HSE06 gives tetragonal Sr₂HfTiO₆ (strontium hafnium titanium oxide) (space group No. 87) (remark: doubtful: the cell and its end members may not have kept one structure) a ΔE_mix vs. I4/mcm SrTiO₃ and I4/mcm SrHfO₃ of 7.867 meV atom⁻¹.